Computed values

TlSe-type TlInTe2(101) surface, 10.8 Å film by rev-vdW-DF2 → EA 4.29 eV
BaCuSb(11-20) surface (space group P63/mmc), 4.5 Å film by N12 (remark: doubtful: it includes the strain energy of another functional's geometry) → surface energy σ 0.54 J/m^2
SiS2 (space group P21/c) by r2SCAN+rVV10 → calculated maximum gap around the Fermi energy 3.358 eV, calculated electronic gap between occupied and empty levels 3.358 eV
Cu2HgGeS2Te2(110) surface (space group Fmm2), 14.5 Å film by HSE06 hybrid DFT (remark: doubtful: the cells may differ in a second way, such as a distortion that only some of them made, so their differences needn't come from the stated change) → EA 4.84 eV
Hg2Zn2S2TeSe (space group Cm) by N12 → E_f -0.31 eV atom⁻¹
beta-Li3TaO4, Ru-on-Ta substitution, 1 in 4 by r2SCAN meta-GGA → ΔE_sub 7.30 eV
Be2SnSiSbAs3 (space group P1) by r2SCAN meta-GGA → calculated E_gap 0.56 eV
Ba7Ca (space group Fm-3m) by HSE06 hybrid DFT → average DOS within approximately ±0.4 eV of the Fermi level 1.416 states/eV per atom